DFT results

formula & symmetry & case & functional & remark & result \\
\hline
clean AlN(10$\bar{1}$0) surface & - & neutral P atom on N's site, A = 1.23 nm² per surface cell & r2SCAN+rVV10 & - & average P–host bond length in the topmost atomic layer 2.31 Å; average bond distance ⟨r⟩ to the surrounding host atoms for P in the second atomic plane 2.27 Å; ⟨d(P–host)⟩ for P in atomic layer 3 2.37 Å; d̄_P-host, fourth atomic layer 2.20 Å; mean distance from phosphorus in the sixth atomic layer to its bonded host neighbours 2.19 Å \\
the aqueous cleavage of the Al-O bond of Al(OH)2(H2O)-OSi(OH)3 (a cluster model of a silicate of Al) by HF & - & 3 further explicit waters, etchant at 1 mol/L, a path on which the metal first binds the new group & ωB97M-V/SMD//B3LYP-D4 & this method missed its lab check; includes the metal's uptake of water; the metal may hold too few waters; forms with a further bridge, which can be much lower, were left out & relative Gibbs energy of the post-reaction complex (25 °C, separated reactants as zero) -34.1 kJ mol⁻¹ \\
α-cristobalite SiO$_2$(101) surface with 4.9 single silanol groups per nm² & - & Ga atom (bonded to 3 Cl, and to O of the surface) of intact adsorbed Ga2Cl6, adsorbate coverage of 0.61 per nm² & r2SCAN+rVV10 & partly dissociated, with a bond stretched by over 18% & minimum Ga–Cl bond length 2.11 Å; longest Ga-Cl bond distance 2.27 Å; Ga–O bond length to the surface 1.98 Å; vertical position with respect to the top non-H surface atom prior to adsorption 1.6 Å \\
ZrC & Fm$\bar{3}$m & vacancy-mediated Fe diffusion, substitutional on the Zr site, paired with a Zr vacancy, chemical potentials limited by the elemental phases or spontaneous vacancy formation, competing compounds neglected & DFT (r2SCAN) & this method missed its lab check; a lower path may be missing; diffusion in real samples may be far faster & activation energy for diffusion including vacancy formation in the zirconium-rich limit 9.64 eV; activation energy for diffusion including vacancy formation in the carbon-rich limit 8.50 eV \\
ZrO$_2$ & P2$_1$/c & baddeleyite, a < b < c, β = 99°, uniaxial tensile stress along [010] & DFT (r2SCAN) & - & lateral strain ε$_{lat}$ parallel to [100] at 11.2% axial extension -4.4 %; lateral strain ε$_{lat}$ parallel to [100] at 11.6% axial extension -4.4 %; lateral strain ε$_{lat}$ parallel to [100] at 11.9% axial extension -4.2 % \\
TaSi$_2$(10$\bar{1}$2) surface reaction Si$_3$H$_8$* → SiH$_3$SiHSiH$_3$* + H* (Si-terminated slab, 11.8 at./nm² of preadsorbed Si) & - & in-plane cell area 1.53 nm² & RPBE//rev-vdW-DF2 & not checked against measurements & surface reaction energy ΔE, each adsorbate in its own cell -1.42 eV \\
beta-Ga$_2$O$_3$ & C2/m & Pd atom occupying a Ga lattice site (Pd$_\text{Ga}$), Ga site surrounded by 6 O atoms averaging 2.00 Å away, m$_{tot}$(q = 0) = 1 μB, m$_{tot}$(q = -1) = 2 μB & HISS & this method missed its lab check & transition level ε(0/-) measured from the VBM 3.52 eV; transition level ε(0/-) measured down from the CBM 1.87 eV \\
CdTe & - & Au interstitial defect (Au$_\text{i}$), atoms exchanged with reservoirs of the pure elements & r2SCAN+rVV10 with HSE06 band edges & a lower state may be missing; not checked against measurements & ΔH$_f$ (E$_F$ = E$_{VBM}$ + E$_g$/2) 1.08 eV; most stable charge state with the Fermi level at midgap 1 e \\
InP & - & As atom occupying an In lattice site (As$_\text{In}$), q = +1, 1 unpaired spin, defect density 1e20 cm⁻³, without phonon-carrier scattering & HSE06 (partly with r2SCAN force constants) + T-matrix and Boltzmann transport & the same calculation in r2SCAN missed its lab check on dopants that give free carriers; the defect's scattering is probably a little low; leaves out scattering by the defect's spin or reorientation; from a small supercell, whose images affect the defect strongly & κ$_{lat}$(200 K) 27.1 W m⁻¹ K⁻¹; κ$_{lat}$(400 K) 16.5 W m⁻¹ K⁻¹; κ$_{lat}$(600 K) 12.1 W m⁻¹ K⁻¹ \\
gas-phase dissociative ionization e⁻ + RuH(hfac)(CO)2 → RuH(hfac)(CO) + CO⁺ + 2 e⁻ & - & hfac: hexafluoroacetylacetonato & B2GP-PLYP-D3(BJ)//ωB97X-D3(BJ) & not checked against measurements & 0 K thermochemical threshold energy 16.63 eV \\
reaction Ni(CH2CHCH2)(Cp)* → Ni(CH2CHCH)(Cp)* + H* on Al-terminated Ni2Al3(10-11) & - & - & harmonic transition-state theory on r2SCAN+rVV10//rev-vdW-DF2 & the same calculation in rev-vdW-DF2 missed its lab check on barriers; the barrier may be too low, as DFT didn't follow the whole path & base-10 logarithm of the forward reaction rate constant in s⁻¹ at 200 °C 7.4; base-10 logarithm of the forward reaction rate constant in s⁻¹ at 300 °C 8.4; base-10 logarithm of the forward reaction rate constant in s⁻¹ at 400 °C 9.1; 300 °C reverse rate constant per site at unit coverages, log10(k/s⁻¹) -13.0; log10 of the reactive sticking coefficient at 300 °C 0.0 \\
In-Ga-Zn oxide (amorphous, 4:1:1 metal atomic ratio) & - & O atom (bonded to 1 In, 1 Ga and 1 Zn; 2.75 Å from the defect) at an O vacancy (charge 0; the missing O was bonded to 2 In, 1 Ga and 1 Zn; nearest metals Zn at 1.7 Å, Ga at 1.7 Å, In at 2.4 Å, In at 2.4 Å and Ga at 3.3 Å) & LAK on r2SCAN geometries & such values missed their lab check; a learned potential made the glass & oxygen-17 quadrupolar coupling C_Q 5.33 MHz \\